According to MGGAC, PdCuIn2 (P4/mmm) has a calculated band gap of 0.00 eV.
At the SCAN+rVV10 level, ZrNbC (P-62m) shows a formation energy of -0.15 eV/atom.
According to r²SCAN+SOC, Ta3VSn4 (Amm2) (remark: doubtful: it includes the strain energy of another functional's geometry) has a formation energy of 0.06 eV/atom.
At the PET-OMAD-S (machine-learned potential) level, Mg2HgTe3 (Cc) shows a bulk modulus of 38 GPa.
According to SevenNet-0 (machine-learned potential), Li3NbSe2Te2 (Cmm2) has a volume of 33.6 Å³/atom.
According to HLE17, ordered Mg0.75Zn0.25O (C2/m) has a calculated smallest direct gap of 4.617 eV.
At the rigid-ion Morse (force field) level, ordered Ni2Sn0.5Si0.5O4 (F-43m) (at 4 GPa) (remark: without LO-TO splitting) shows a highest zone-center phonon frequency of 947 cm-1.
According to WC, Au3Sn (P63/mmc) has a density of states within about 0.2 eV of the Fermi level of 0.276 states/eV per atom.
According to r2SCAN, RbNaZnS2 (C2/c) (on the lattice of CsNaZnS2) (remark: without LO-TO splitting) has a highest zone-center phonon frequency of 316 cm-1.
At the r2SCAN level, AgAlTe2 (I-42d) (-1.6% uniaxial strain along [110]) shows a lattice constant a of 6.325 Å, a lattice constant c of 12.22 Å, a density of 5.298 g/cm³, a mean distance to the nearest neighbour of 2.668 Å, a shortest distance from Te to its first shell of neighbours of 2.629 Å and a longest distance from Te to its first shell of neighbours of 2.793 Å. In experiments on unstrained AgAlTe2 (chalcopyrite, I-42d), a = 6.309, c = 11.85 Å (298 K).
According to vdW-DF-cx, CaMg3Se4 (Cm) (-3.6% uniaxial strain along [010], other dimensions held) has an energy relative to the unstrained cell of 7.291 meV/atom and a uniaxial stress, positive in tension of -2.289 GPa.
At the PET-OMAD-S (machine-learned potential) level, ordered In2.5Ga0.5AsBi2 (C2) (remark: without LO-TO splitting) shows a highest zone-center phonon frequency of 204 cm-1.
According to PBEsol, InBiTe2 (R3m) has a bulk modulus of 31 GPa.
At the PET-OMat-S (machine-learned potential) level, Rb2AuBi (Cmcm) (remark: without LO-TO splitting) shows a highest zone-center phonon frequency of 138 cm-1.
At the r²SCAN-L level, ordered NiS0.5Te0.5 (P-4m2) shows a calculated band gap of 0.00 eV.
According to WC, SnSi6C (Pm) (-1.5% biaxial strain in the (100) plane) has an energy relative to the unstrained cell of 6.087 meV/atom and a mean in-plane stress, positive in tension of -3.590 GPa.
At the SG4 level, CoSn2 (cobalt distannide) (I4/mcm) (+1.5% uniaxial strain along [110]) shows a calculated band gap of 0.00 eV.
According to MS-B86bl, Ga2AsN (P-4m2) has a volume of 16.7 Å³/atom.
According to HSE06, Eu2Ag2Al (Immm) has a net magnetic moment of 2.88 μB/atom.
At the rSCAN level, Sr2IrH5 (I4mm) shows a calculated band gap of 0.81 eV.
At the PET-OMat-S+D3(BJ) (machine-learned potential) level, ZnGaAlSeS2Te (P1) (remark: without LO-TO splitting) shows a highest zone-center phonon frequency of 428 cm-1.
According to PBEsol+SOC, FeN (iron mononitride) (I4/mmm) has a density of states within about 0.4 eV of the Fermi level of 1.145 states/eV per atom, a largest spin moment on one atom of 1.964 μB and a largest orbital moment on one atom, in size of 0.038 μB.
According to r2SCAN, RhInBr6 (C2) has a calculated smallest direct gap of 2.019 eV.
According to r2SCAN, YRu2P2 (I4/mmm) (remark: without LO-TO splitting) has a highest zone-center phonon frequency of 414 cm-1.
At the PBEsol level, In4Al3As2Bi5 (R3m) shows a shear modulus (Hill average) of 17.43 GPa, a Young's modulus (Hill average) of 46.02 GPa, an elastic constant C11 of 67.07 GPa, an elastic constant C12 of 32.27 GPa, an elastic constant C13 of 27.09 GPa and an elastic constant C33 of 77.45 GPa.
According to HSE06, Li2HgSiS2Se2 (Fmm2) has a calculated smallest direct gap of 2.574 eV.
At the GFN1-xTB (tight binding) level, ordered Si0.5Ge0.5 (P-3m1) (+1.5% biaxial strain in the (0001) plane) shows an energy relative to the unstrained cell of 5.224 meV/atom and a mean in-plane stress, positive in tension of 2.377 GPa.
According to PET-OMAD-S (machine-learned potential), CsCl-type CsI (Pm-3m) (at 2 GPa) has a bulk modulus of 22 GPa. When CsI (Pm-3m) at ambient pressure is measured, the bulk modulus is 12.4 GPa (single crystal, 295 K, from single-crystal elastic constants).
According to HSE06, ordered Mg0.8Zn0.2O (Immm) (-3% biaxial strain in the (010) plane, other dimensions held) has a calculated smallest direct gap of 5.982 eV.
According to LDA, ordered ZnAl1.5In0.5O4 (R-3m) has a calculated smallest direct gap of 3.053 eV.
At the PBEsol level, BaAgAl3 (I4mm) (on the lattice of BaAgGa3) shows a phonon-limited resistivity at 300 K of 25.4 μΩ cm.
According to LDA, LiCuIn2Te4 (I-4) has a volume of 29.6 Å³/atom.